DFT results

Compound	Space group	Method	Atomic volume [Å3/atom]
K$_2$RhO$_2$F	P$\bar{3}$m1, No. 164	BEEF-vdW	15
ScAgNiSn	F$\bar{4}$3m, No. 216	PET-OMat-S (machine-learned potential)	17
BeCu$_2$SnSe$_2$S$_2$	C2, No. 5	r2SCAN	20
SrGa$_2$Se$_2$Te$_2$	Cccm, No. 66	PET-OMAD-S (machine-learned potential)	29